With RPBE on rescaled r2SCAN geometries, we obtain for a freestanding [001]-oriented nanowire, 0.62 nm in diameter, of platinum silicide [Pnma, No. 62] (12 atoms/cell, cell formula Pt₆Si₆) (remark: this method missed its lab check on elements' work functions; partly reconstructed from the ideal cut; counted from a Fermi level inside its gap) a work function of 4.65 eV.
With r2SCAN+rVV10 with PBEsol's Born charges and ε∞, we obtain for rutile-type TiO₂ with 1 substitutional Be on the Ti sublattice and 1 vacancy on the O sublattice per 12-formula-unit cell (configuration: lowest energy found, geometry: stress-free, space group: P1, axes: ideal rutile with a ≤ b, single domain, 0 K, fixed strain) (remark: this method missed its lab check; the cell is polar, so this may be a frozen ferroelectric's response; undoped rutile TiO2 comes out much too soft) a minimum eigenvalue of the total (electronic + ionic) dielectric tensor of 77.0, a middle eigenvalue of the static dielectric tensor of 87.8 and a largest principal component of the total (electronic + ionic) static dielectric tensor of 201.
With rev-vdW-DF2, we obtain for BHCl₂ on Rh(211) (remark: this method missed its lab check on binding energies; some starts fell apart, so it may be short-lived) a Gibbs adsorption energy within the harmonic approximation at 200 °C and 10 Pa of -0.82 eV, a Gibbs adsorption energy within the harmonic approximation at 300 °C and 10 Pa of -0.56 eV and a Gibbs adsorption energy within the harmonic approximation at 400 °C and 10 Pa of -0.31 eV.
With PW6B95-D3(BJ)//ωB97X-D3(BJ) (ωB97X-V for some structures), we obtain for the gas-phase reaction MoOF4 + C6H5OH → Mo(OC6H5)(OH)F4 (second reactant: a molecular model of a phenolic hydroxyl; surface modeled: an oxidised carbon mask, or a resist) (remark: not checked against measurements) an activation enthalpy at 298 K relative to the separated reactants on the singlet surface of 90.2 kJ/mol.
Calculations on Y-doped wurtzite Ga₀.₇₅Sc₀.₂₅N with Y on 12.5% of cation sites (σ = 0, single SQS configuration, Ga₃₀Sc₁₂Y₆N₄₈) with r²SCAN (remark: not checked against measurements) yield a kt^2 of 14.4 %.
Calculations on silicon-site boron in β-silicon nitride [P6₃/m, No. 176] (defect charge -1, conc. 1E20 cm-3, temp. 300 K, relaxation-time approx., w/o free-carrier scattering) with HSE06 (partly with r2SCAN force constants) + T-matrix and Boltzmann transport (remark: the same calculation in r2SCAN missed its lab check on dopants that give free carriers; the defect's scattering is probably a little low; this method makes the pure crystal's conductivity far too high) yield a frequency below which phonons carry 50% of the heat of 4.5 THz and a phonon mean free path at 50% cumulative thermal conductivity of 300 nm.
Calculations on the band of the in-plane vibration of H bonded to three Co (mixed with the up-and-down vibration of H bonded to three Co; the highest in wavenumber of 4 such; 6 modes per cell) on Co(0001), with a full layer of H in fcc hollows (0.8 nm² cell) with r2SCAN+rVV10 (remark: such values missed their lab check in r2SCAN+rVV10) yield an ω_harm (lowest mode of the band) of 1172 1/cm and a harmonic wavenumber of the highest mode in the band of 1179 1/cm.
Calculations on a single Cu adatom on one layer of pseudomorphic Ir on Ru(0001) with RPBE (remark: the same calculation in r2SCAN+rVV10 missed its lab check on metal adatoms; the added element's arrangement is assumed) yield an E_ads (vs. isolated atom, negative = bound) of -2.694 eV.
Calculations on a free-standing (101) film of 8 cation layers cut from polar orthorhombic (Pca21) ZrO2 (polar axis c, with 5 H2O taken up on each face per 37 Å² cell) with r2SCAN+rVV10 (remark: this method missed its lab check; includes the effect of the field from its faces' net charge; it may have no barrier to the lower form; only metastable) yield a ΔE per adsorbed H₂O with respect to the clean film (negative when adsorption is favored) of -1.261 eV.
With rev-vdW-DF2, we obtain for TaCl₅* → TaCl₄* + Cl* on the Al-terminated Al₃Ta(110) surface (remark: the program warned about an electronic state) a stretched Ta-Cl bond length in the TS geometry (bond breaking) of 3.08 Å, an imaginary frequency of the transition state (magnitude, rigid slab) of 59 1/cm, a net charge on the adsorbate at the saddle point (Bader partitioning) of -2.20 e and a zero-point vibrational energy correction to the forward reaction barrier of -0.01 eV.
With HSE06 on r2SCAN geometries, we obtain for a Ga atom (bonded to 4 O; 3.97 Å from the defect) at an O vacancy (charge 0; the missing O was bonded to 1 Ga and 3 Zn; nearest metals Ga at 1.6 Å, Zn at 1.7 Å, Zn at 2.5 Å, Zn at 2.6 Å and Zn at 3.7 Å) in amorphous InGaZnO4 of low density (5.24 g/cm³) (remark: such values missed their lab check; a learned potential made the glass) a ⁷¹Ga C_Q of -12.6 MHz.
With transition-state theory on r2SCAN-D4//PBE0-D3(BJ), we obtain for the gas-phase reaction Zr(OtBu)4 + NH3 → Zr(NH2)(OtBu)3 + tBuOH (remark: not checked against measurements; the saddle lies below the separated products; the barrier from the reactants' complex may be much higher) a log10(k′/s⁻¹), with k′ the pseudo-first-order rate constant at 100 Pa co-reactant and 200 °C of -3.7, a log10(k′/s⁻¹), with k′ the pseudo-first-order rate constant at 100 Pa co-reactant and 300 °C of -3.0 and a log10(k′/s⁻¹), with k′ the pseudo-first-order rate constant at 100 Pa co-reactant and 400 °C of -2.6.
With ωB97M-V//ωB97X-D3(BJ), we obtain for gaseous FeBr(CO)3 (name: bromotricarbonyliron) (remark: a ground state's spin is unsure) an electronic energy of the S = 3/2 state relative to the S = 1/2 state of -0.05 eV.
With r²SCAN, we obtain for hafnium-site technetium in monoclinic hafnium oxide (N↑ − N↓ equivalent to 2 μB at q = -1 and 1 μB at q = -2) (remark: such values missed their lab check) a lattice relaxation energy in charge state -1, starting from the relaxed structure of charge state -2 of 0.78 eV, a mean number of phonons emitted (Huang–Rhys factor) on relaxing in charge state -1 from the charge -2 geometry of 17, an effective vibrational quantum ħΩ at charge -1 along the generalized coordinate Q between charge states -1 and -2 of 38 meV, a lattice relaxation energy in charge state -2, starting from the relaxed structure of charge state -1 of 0.69 eV, a mean number of phonons emitted (Huang–Rhys factor) on relaxing in charge state -2 from the charge -1 geometry of 15 and an effective vibrational quantum ħΩ at charge -2 along the generalized coordinate Q between charge states -1 and -2 of 34 meV.
With DLPNO-CCSD(T)/CBS//B3LYP-D4 plus ωB97M-V/SMD solvation, we obtain for the reaction Si(SiH₃)(OH)₂-SiH₃ + NH₂O⁻ (Si-Si cleavage, aqueous, Si cluster model) (3 additional explicit water molecules, 1 M etchant, associative mechanism) (remark: this method missed its lab check; the change with temperature is unreliable) a decadic logarithm of the Eyring–Polanyi rate per bond in s⁻¹ at 80 °C with etchant at 1 mol dm⁻³ of 7.2.
With PBE0-D3(BJ), we obtain for the gas-phase reaction Ti(NEt2)4 + H2O → Ti(NEt2)3(OH) + HNEt2 (remark: not checked against measurements) a reaction enthalpy change, ΔH_rxn (298 K) of -60.9 kJ/mol and a ΔrS(298 K, 1 bar) of 52 J/(mol K).
Calculations on the aqueous cleavage of the Ge-H bond of GeH(GeH3)2-H (a cluster model of germanium) by two HF (3 additional explicit water molecules, 1 M preassociated etchant, direct pathway without adduct formation) with ωB97M-V/SMD//B3LYP-D4 (remark: this method missed its lab check; the change with temperature is unreliable; ωB97M-V's barriers for Ge and SiGe are far above those from measured etch rates) yield an overall free-energy barrier ΔG‡ (80 °C, largest climb from the reactants or any earlier minimum) of 149.0 kJ/mol and a log10 of the pseudo-first-order Eyring rate constant per bond in s⁻¹ at 80 °C and 1 mol/L preassociated etchant of -9.2.
With r²SCAN, we obtain for the antipolar Pbca phase of Hf₀.₅Zr₀.₅O₂ with Y substituted on 6.25% of the cation sites and 1.56% of the O sites vacant for charge compensation (epitaxially strained to the (001) plane of the polar phase at 0% biaxial strain, in its own lowest-energy orientation, single Hf₁₅Zr₁₅Y₂O₆₃ SQS) (remark: not checked against measurements) a pseudocubic short-axis length of 5.067 Å, an intermediate pseudocubic lattice parameter of 5.095 Å and a longest pseudocubic lattice constant of 5.278 Å.
With ωB97M(2)//PBE0-D3(BJ), we obtain for the gas-phase reaction NbBr3 → NbBr2 + Br (remark: not checked against measurements) a reaction enthalpy for bond cleavage at 298 K of 353.0 kJ/mol.
With r2SCAN-D4/SMD//B3LYP-D4, we obtain for the aqueous cleavage of the Ga-P bond of Ga(OH)2(H2O)-PH2 (a cluster model of GaP) by OH⁻ (4 further explicit waters, etchant at 1 mol/L, hydrolysis) (remark: this method missed its lab check; the change with temperature is unreliable; the vibrations don't confirm a saddle; the metal has fewer neighbors than in many solids, so may react far more easily than its film; the metal may hold too few waters; ωB97M-V's barriers on metals are below measured ones) a decadic logarithm of the Eyring–Polanyi rate per bond in s⁻¹ at 80 °C with etchant at 1 mol dm⁻³ of -0.4.
Calculations on rocksalt Al₀.₇₅Sc₀.₂₅N co-doped with 4.17% Be on the cation sublattice and 4.17% O on the anion sublattice (σ = 0, single SQS configuration, Al₃₄Sc₁₂Be₂N₄₆O₂) with r2SCAN+rVV10 (remark: not checked against measurements) yield an a lattice parameter of 4.168 Å.
With ωB97X-D3(BJ), we obtain for gaseous Si(tBu)F3⁺ (doublet, cation of: (tert-butyl)trifluorosilane) a distance from the silicon centre to a ligand carbon atom of 2.053 Å, a distance from the silicon centre to a ligand fluorine atom of 1.553 Å, an angle subtended at Si by C and F of 105 ° and a F–Si–F angle of 113 °.
With rev-vdW-DF2//r2SCAN+rVV10, we obtain for the reaction H* + H* → H2(g) (recombinative desorption) at neighbouring atoms of two dimers in one row (Si-H and Sn-H) on H-covered Si(001)-2×1 (surface supercell of 2.36 nm²) (remark: not checked against measurements) an E_rxn to fully separated products of 1.35 eV, a reaction energy to the adsorbed products, before desorption of 1.27 eV and an E_des of the gaseous product of 0.07 eV.
Calculations on gaseous MnS (name: manganese monosulfide) with r2SCAN-D4//ωB97X-D3(BJ) (remark: not checked against measurements) yield a first vertical ionization energy of 8.28 eV, an adiabatic ionisation potential (AIP) of 8.25 eV and a VEA of 1.61 eV.